First-principles data

Q: What does rMS-RPBEl give for a tetragonal VPt4(110) slab (space group I4/m, no. 87) (13.0 Å thick film)?
A: The density of electronic states g(E) within roughly 0.2 eV on either side of the Fermi level is 1.251 states/eV per atom.